First-principles data

Compound  System  Theory  Remark  Isotropic part of the ²⁹Si hyperfine tensor [MHz]  ²⁹Si dipolar hyperfine coupling T (A∥ = a_iso + 2T) [MHz]
Si  substitutional aluminum atom neighboring a substitutional gallium atom (AlSi–GaSi), charge -1, spin 1/2, about C3v symmetry, nucleus: Si with 4 Si at 2.35 to 2.36 Å, 6.09 Å from the atom with the most spin, mean of 3 alike  r2SCAN on HSE06 geometries  the isotropic part lacks core polarization  -17.2  -3.53